CaAuZnGa₂ (Imm2, No. 44), neutral Ca on the Ga site (4-fold site), 25-atom supercell, elemental reference states / WC (remark: doubtful: it includes the strain energy of another functional's geometry) / defect formation enthalpy ΔHf: 0.68 eV
Ga₂TeS (P3̄m1, No. 164), two-dimensional (2D) nanosheet, thickness 1 layer / HSE06+D3 (remark: doubtful) / electron affinity (EA): 3.53 eV
Ca₂Ga₂O₅ (Ima2, No. 46), C-on-O substitution (4-fold site), 1 of 20 replaced / HSE06 / calculated widest band gap in the vicinity of the Fermi level: 2.958 eV / calculated energy separation between the highest filled and lowest empty states: 2.958 eV / total magnetic moment per cell: 2 μB
NbW₃Mo (Fmm2, No. 42), (010) face, 9.0 Å thick film / rev-vdW-DF2 / electron work function: 4.97 eV
Bi2Te2Se (P21/m), (010) surface, 10.8 Å film / PBEsol (remark: doubtful: the cell's symmetry or starting geometry may have kept it from a lower structure) / electron affinity (EA): 4.85 eV
Ti₂Pd₂Sn (R3̄m, No. 166), (0001) face, 4.7 Å thick film / r2SCAN / net magnetic moment μ: 0.38 Bohr magnetons per atom
Ta4Ru3Al (P4/mmm), (110) surface, 8.5 Å film / HSEsol (remark: doubtful) / DOS within ~0.2 eV of EF: 0.360 states/eV per atom
UPTe (I4/mmm) / SevenNet-l3i5 (machine-learned potential) / formation energy: -0.76 eV/atom
Li₃MgAl₄ (P4̄m2, No. 115), Ag-on-Li substitution (14-fold site), 1 of 12 replaced / rev-vdW-DF2 / DOS within ~0.4 eV of EF: 0.320 states/eV per atom
Hf₅NbRh₄ (P4/mmm, No. 123), (110) face, 4.7 Å thick film / HSE06 / electron work function: 3.95 eV
BaSrMg₄Ti₄O₁₄ (Cm, No. 8) / PBEsol / atomic volume: 11.4 A^3/atom
MgLaCu₂Ga₂ (C2/m, No. 12), neutral vacant La site, cell size N_atoms = 24 / r2SCAN / DOS within ~0.4 eV of EF: 0.485 states/eV per atom